[r2SCAN meta-GGA] Mn2Ge (Fm-3m): bulk modulus K = 71 GPa
[r2SCAN+rVV10] Fr8Te3 (Pm-3m): bulk modulus K = 8 GPa